Calculated properties

Within rev-vdW-DF2, an ordered monolayer of the alcohol C10H5F17O (R-OH → RO* + H*, R = 1H,1H,2H,2H-perfluorodecyl, H* on a surface anion) on pristine (10-10) face of GaN (remark: not checked against measurements; a small difference, which magnifies errors) is found to have an energy change per molecule added on taking the packing density from 2.03 to 2.43 per nm² (negative if energy is released) of -2.6 eV and an energy change per molecule added on taking the packing density from 2.43 to 3.04 per nm² (negative if energy is released) of -3.3 eV. An ordered monolayer of the thiol C11H22S (R-SH → RS* + ½ H2, R = undec-10-enyl) on clean aluminum (111) surface was studied in r2SCAN+rVV10 on rev-vdW-DF2 geometries (remark: not checked against measurements; a thicker slab binds a little more weakly; a small difference, which magnifies errors), where its energy change per molecule added on taking the packing density from 3.63 to 4.15 per nm² (negative if energy is released) equals -1.6 eV and its energy change per molecule added on taking the packing density from 4.15 to 4.84 per nm² (negative if energy is released) equals -1.4 eV. Within optB88-vdW on rev-vdW-DF2 geometries, an ordered monolayer of the phosphonic acid C11H26NO3P (R-PO(OH)2 → RPO3H* + H*, R = 11-aminoundecyl, H* on a surface anion) on bare monoclinic WO3(001) (remark: not checked against measurements; a small difference, which magnifies errors; at one density or more, protons moved, so the layer isn't quite the equation's product) is found to have an energy change per molecule added on taking the packing density from 1.84 to 3.69 per nm² (negative if energy is released) of -3.4 eV. An ordered monolayer of the alcohol C8H18O (R-OH → RO* + ½ H2, R = octyl) on bare Ag(111) was studied in rev-vdW-DF2 (remark: not checked against measurements; a small difference, which magnifies errors), where its energy change per molecule added on taking the packing density from 3.97 to 4.63 per nm² (negative if energy is released) equals -0.5 eV and its energy change per molecule added on taking the packing density from 4.63 to 5.56 per nm² (negative if energy is released) equals -0.1 eV.